FeCoPdCu (space group Pmmm); revPBE; net magnetic moment μ 1.24 Bohr magnetons per atom
cadmium copper gallium oxide (CdCuGa4O8) (space group #216); DFT (PBEsol); net magnetic moment μ 0.07 Bohr magnetons per atom
titanium hafnium vanadium oxide (TiHf2VO8) (space group #3), constrained to the TiHf2NbO8 lattice; SCAN; net magnetic moment μ 0.08 Bohr magnetons per atom
titanium vanadium sulfide (TiVS4) (space group #164), constrained to the TiSnS4 lattice; PBE+D3(BJ); net magnetic moment μ 0.17 Bohr magnetons per atom
nickel titanium chloride (NiTiCl6) (space group #146), biaxial ε∥ = +1.5%, (0001) plane; rev-vdW-DF2; net magnetic moment μ 0.25 Bohr magnetons per atom
AlVTe4 (space group P-6m2); DFT (LDA); net magnetic moment μ 0.14 Bohr magnetons per atom
strontium iron fluoride (SrFe2F8) (space group #97); PBE+U; net magnetic moment μ 0.00 Bohr magnetons per atom
perovskite LuCrO3, pressure: 9 GPa; PBE+U (remark: not the ground state); net magnetic moment μ 0.60 Bohr magnetons per atom